First-principles data

HSE06 on r2SCAN+rVV10 geometries gives a free-standing (100) film of 8 cation layers cut from tetragonal (P42/nmc) Hf0.5Zr0.5O2 (indexed on a 3.6 × 3.6 × 5.2 Å cell, Hf and Zr in alternate planes, with 1 × (O replaced by NH) on each face per 37 Å² cell) (remark: not checked against measurements; it may have no barrier to the lower form; sensitive to the arrangement of H; only metastable; the k-mesh can miss a band edge) an ionisation potential averaged over the two faces of 6.46 eV, an EA (average of both surfaces) of 1.40 eV and a calculated energy band gap (counting any surface states) of 5.06 eV.